Computed values

RPBE//rev-vdW-DF2 gives CH3CH* + O* → CH2CH* + OH* on Ru(10-11) (remark: not checked against measurements) a ΔE of reaction with adsorbates at infinite separation of 0.55 eV.
rev-vdW-DF2//r²SCAN+rVV10 gives the reaction MoO2Cl2 → MoO2Cl* + Cl* at a full inhibitor layer of isopropanol (bound by iPrOH → C3H7O* + ½ H2; 3.9 per nm²) on Mo (110), bare (1.54 nm² cell) (remark: not checked against measurements; the inhibitors move aside, over an unknown barrier) a reaction energy before product desorption, relative to the separated reactants of -3.84 eV.